| formula | space group | method | remark | bulk modulus [GPa] |
|---|---|---|---|---|
| Ca2ZnGe | Fm-3m | DFT-PBEsol | - | 44 |
| ClF6Na | R-3, No. 148 | PET-MAD-S 1.6+D3(BJ) (machine-learned potential) | - | 26 |
| LuZr4TiGe4 | P4/m | DFT-HSE06 | - | 125 |
| Mn-Sn compound MnSn2 | P4/mmm, No. 123 | DFT-r2SCAN | not the ground state; doubtful | 51 |